Calculated properties

When VMo2S4Te2 [P3m1, #156] is calculated with rev-vdW-DF2, the net spin moment is 0.07 Bohr magnetons per atom.